Simulation summary

Calculations on Al substituting for Si in Sn3Ge8Si in P3m1 (1 in 4) with MS1 (remark: doubtful: it includes the strain energy of another functional's geometry) yield a ΔE_sub of -0.52 eV.

With r²SCAN+SOC, we obtain for the (010) face of Au3In4Sb2 in Immm (4.7 Å thin film) a calculated energy gap of 0.00 eV.

With r²SCAN+rVV10, we obtain for substitutional F on the N site (F_N) (next to 6 Mo) in NbMo2CrN4 in P3m1 (on 1 of 16 sublattice sites) a DOS near EF (about ±0.4 eV) of 0.546 states/eV per atom.

With HSE, we obtain for the (10-10) face of Mg3Y3PtPd2 in P-62m (12.6 Å thin film) a calculated energy gap of 0.00 eV.

With r²SCAN, we obtain for the (100) face of Ag4Cu in Cmcm (5.9 Å thin film) a γ_surf of 1.09 J/m^2.

With HSE, we obtain for monoclinic Ba2CoSi2O7 a calculated width of the largest electronic gap close to EF of 4.532 eV, a calculated HOMO-LUMO energy gap ΔEHL of 4.532 eV and a max. atomic spin moment ms of 2.618 Bohr magnetons.

With HSE, we obtain for the (11-20) face of LiSrP in P63/mmc (6.5 Å thin film) an ionization potential (IP) of 3.79 eV.

With LDA, we obtain for Cu4PdO8 in F-43m (remark: doubtful: it includes the strain energy of another functional's geometry) an excess enthalpy over a mechanical mixture of F-43m Cu5O8 and F-43m Pd5O8 of 90.94 meV atom⁻¹.

Calculations on the (010) surface of Y2Fe2CSn2 in C2/m (4.1 Å film) with r²SCAN yield a work function φ of 4.15 eV.

With OFR2, we obtain for the (101) face of IrRh2Al3 in P4/mmm (11.3 Å thin film) a DOS near EF (about ±0.2 eV) of 0.301 states/eV per atom.

Calculations on TiIrCoGe in I-4m2 with SevenNet-l3i5 (machine-learned potential) yield a wavenumber of the lowest-lying optical phonon at the Brillouin zone centre (negative if imaginary) of 56.01 cm^-1.

With HSE, we obtain for Li2MgZrSeS3 in Pm a calculated energy gap of 1.43 eV.